Calculations on a freestanding sheet of BiGaS3 with DFT (PBEsol) yield a nearest-neighbor distance averaged over all atoms of 2.453 Å, a vertical distance between the top and bottom atoms of 6.610 Å, a lattice parameter along the a axis of 3.622 Å and a b lattice parameter of 6.625 Å.